First-principles data

GGA-PBEsol predicts that BaMgAg2Au3 (C2, no. 5) has a volume per atom of 20.6 Å^3/atom.
DFT-LDA predicts that C8H5ClN4 (P-1, no. 2) ((001) biaxial strain, ε = -0.5%) has a theoretical band gap of 2.37 eV.
r²SCAN predicts that Cd4ZnS4Te (Imm2, no. 44) has a volume per atom of 25.9 Å^3/atom.
r²SCAN gives ZnAl2SnN4 (Cm) an electron effective mass of 0.22 m0.
GGA-PBEsol predicts that K2CuC2O6 (Fdd2, no. 43) (under 6 GPa pressure) has a magnetic moment per atom of 0.09 μB/atom.
GGA-PBEsol gives Cs3SO4Cl (P-43m) an E_form of -1.88 eV/atom.
DFT-LDA predicts that La5CoSn (P4/mmm, no. 123) ((001) biaxial strain, ε = -1.2%) has a theoretical band gap of 0.00 eV.
DFT-LDA gives AgRh2CoAl4 (R-3m, no. 166) (remark: doubtful: it includes the strain energy of another functional's geometry) an E_form of -0.66 eV/atom.
r²SCAN predicts that Fe3Pt8 (C2/m, no. 12) has a volume per atom of 14.7 Å^3/atom.
rVV10 predicts that C6H4BrPO2 (P1, no. 1) (under 2 GPa pressure) has a volume per atom of 11.8 Å^3/atom.
HLE16 predicts that RbKSnCl6 (I-4, no. 82) has an ε∞ (isotropic average) of 2.389 and a zero-frequency electronic refractive index (directional average) of 1.546.
optB88-vdW predicts that TiNbGe2Si2 (C2, no. 5) (under uniaxial strain of -1.6% in the [010] direction) has an electronic density of states near the Fermi level (within about 0.2 eV) of 0.332 states/eV per atom, an energy relative to the unstrained structure of 2.719 meV per atom and a uniaxial stress (tension positive) of -3.647 GPa.